First-principles data

the (0 0 1) AgSr8 surface (space group I4/mmm, No. 139) (6.6 Å thin film) was studied in HISS (remark: doubtful: it includes the strain energy of another functional's geometry), where its surface formation energy equals 0.33 J m-2.
the (1 1 0) NiRuSc2 surface (space group Fm-3m, No. 225) (4.4 Å thin film) was studied in HISS (remark: doubtful: it includes the strain energy of another functional's geometry), where its surface formation energy equals 1.81 J m-2.